tetragonal BiF6Rb2Tl (No. 87) / r2SCAN meta-GGA / formation energy from the elements -2.58 eV/atom
SbSeS (P3m1) / r2SCAN meta-GGA / formation energy from the elements -0.14 eV/atom
tetragonal RuSn2Zr5 (No. 140) / r2SCAN+rVV10 / formation energy from the elements -0.55 eV/atom
monoclinic FI2KO5 (No. 4) / r2SCAN+rVV10 / formation energy from the elements -0.92 eV/atom
rhombohedral SbC2H2I3 (No. 166) / r2SCAN+D4 / formation energy from the elements 0.21 eV/atom
orthorhombic Br4Hg2I2Zn (No. 21) / r2SCAN+rVV10 / formation energy from the elements -0.60 eV/atom
orthorhombic HHf3Nb3 (No. 25) / r2SCAN meta-GGA / formation energy from the elements -0.06 eV/atom
CaGaSiH (P4/nmm) / r2SCAN meta-GGA / formation energy from the elements -0.38 eV/atom
orthorhombic Cs2GeI6Sn (No. 38) / r2SCAN+rVV10 / formation energy from the elements -0.98 eV/atom
KTlTe3 (Cc) / r2SCAN+rVV10 / formation energy from the elements -0.53 eV/atom
cubic Be15Co8Hf6 (No. 225) / r2SCAN meta-GGA / formation energy from the elements -0.28 eV/atom
tetragonal Cs5LaTe8 (No. 82) / r2SCAN+rVV10 / formation energy from the elements -1.11 eV/atom